Q: What does LAK on r2SCAN geometries give for an O atom (bonded to 1 In, 1 Ga and 1 Zn; to 1 In, 1 Ga and 2 Zn without the defect; 1.64 Å from the defect) at interstitial H (charge +1; as a hydroxyl; nearest metals Zn at 2.4 Å, Zn at 2.5 Å, Zn at 2.7 Å, In at 3.1 Å and Ga at 3.4 Å) in amorphous InGaZnO₄ with a low mass density of 5.53 g cm⁻³ (remark: such values missed their lab check; a learned potential made the glass; includes a lasting rearrangement of the glass; the sign means little, as η is near 1)?
A: The quadrupole coupling C_Q of ¹⁷O is 2.95 MHz.